Q: What does LDA give for PbSnGe2Se3S (Cm) (remark: doubtful: it includes the strain energy of another functional's geometry)?
A: The ΔE_mix vs. Pm SnPbGe2Se4 and Pm SnPbGe2S4 is 11.85 meV/atom.